Calculated properties

We ran r²SCAN on the (001) surface of CrPd2Au6 in C2/m (12.1 Å film) (remark: not the ground state) and found that its E_vac − E_F is 5.10 eV.
We ran GGA-PBEsol on Co5Ag3 in Imm2 and found that its V/N is 12.9 A^3/atom.
We ran GGA-PBEsol on the neutral hydrogen interstitial in InAuMg in P-62m (27-atom cell, from the pure elements) and found that its formation energy E_f is 0.46 eV.
We ran MVS on the (1 1 0) surface plane of InLaMgSr in P4mm (13.9 Å film) and found that its mean density of states in a window of roughly ±0.2 eV centred on E_F is 0.731 states/eV per atom.
When Zr3InC in Cmcm is calculated with r2SCAN-L, the mean density of states in a window of roughly ±0.4 eV centred on E_F is 0.649 states/eV per atom.
We ran HSE on the (1 0 0) surface plane of Ba4SbBiO in I4mm (5.2 Å film) and found that its theoretical direct gap E_g,dir is 1.060 eV.
We ran MACE-MPA-0 (machine-learned potential) on a gallium dopant on an antimony site (8-fold site) in TiLa3Sb5 in P63/mcm (1 in 20) and found that its energy of substitution is 0.89 eV.
When the (1 0 0) surface plane of SnNi2Zr2 in P42/mnm (3.5 Å film) is calculated with PBEsol+DMFT, the theoretical bandgap energy is 0.00 eV.
When Zr4SnC2Sb in P-6m2 is calculated with r2SCAN+SOC, the mean density of states in a window of roughly ±0.4 eV centred on E_F is 0.404 states/eV per atom.
When neutral antisite arsenic on the phosphorus sublattice in Y8As4P3S in R-3m (32-atom cell, from the pure elements) is calculated with GGA-PBEsol, the formation energy E_f is 0.24 eV.
We ran GGA-PBEsol on Mn4WTi5 in P4/mmm and found that its V/N is 13.3 A^3/atom.
When Ni2W in Immm is calculated with GGA-PBEsol, the polycrystalline shear wave velocity is 2.885 km s⁻¹ and the Debye temperature derived from elastic moduli is 419.9 K.
When the (10-11) surface of NbCu2 in P6/mmm (10.5 Å film) is calculated with N12 (remark: doubtful: it includes the strain energy of another functional's geometry), the γ_surf is 2.15 J/m².
When a neutral silver vacancy (site 4 of 4) in In3Ag7 in P-1 (30-atom cell) is calculated with GGA-PBEsol, the mean density of states in a window of roughly ±0.4 eV centred on E_F is 0.292 states/eV per atom.
When a molybdenum dopant on an yttrium site (site 2 of 2) in YSi3 in I4/mmm (25% Mo) is calculated with r²SCAN, the unit cell dimension a is 7.088 Å, the lattice constant c is 10.95 Å and the change in cell volume per atom is -2.655 %.
When a gallium dopant on a silicon site in Al3Fe2Si in Fd-3m (1 in 4) is calculated with AM05, the mean density of states in a window of roughly ±0.4 eV centred on E_F is 0.609 states/eV per atom.
We ran r²SCAN on a mercury dopant on an indium site in InIrY2 in P4/mmm (1 in 8) and found that its mean density of states in a window of roughly ±0.4 eV centred on E_F is 0.523 states/eV per atom.
We ran GGA-PBEsol on the (11-20) surface plane of ordered Cd0.75Hg0.25Te in P3m1 (4.6 Å film) and found that its γ_surf is 0.20 J/m².
When Ni5Pt3 in Cmmm is calculated with GGA-PBEsol, the E_f is -0.07 eV/atom.
When monoclinic VTe2 is calculated with rMS-RPBEl, the magnetic moment per atom is 0.45 μB per atom.
We ran r²SCAN on Sn substituting for Ta in D022 TaPd3 in I4/mmm (20% Sn) and found that its unit cell dimension a is 3.925 Å, its lattice constant c is 7.968 Å, its average distance from the dopant site to its 12 nearest neighbors is 2.828 Å and its change in cell volume per atom is 1.099 %.
We ran HSE on Au substituting for Hg in K2HgGeI6 in R3 (1 in 4) (remark: doubtful: the run may have ended in a false, metastable or unconverged electronic or spin state) and found that its theoretical max. energy gap near E_F is 2.294 eV.
When the (10-11) surface plane of μ-Fe6Nb7 (12.6 Å film) is calculated with r²SCAN, the mean nearest-neighbour distance is 2.591 Å, the slab thickness d between the centres of the outermost atoms is 12.14 Å and the shortest interatomic distance is 2.403 Å.
When a freestanding sheet of In2SSeTe in Cm (1 layer) is calculated with DFT-LDA (remark: doubtful: it includes the strain energy of another functional's geometry), the E_f is -0.34 eV/atom.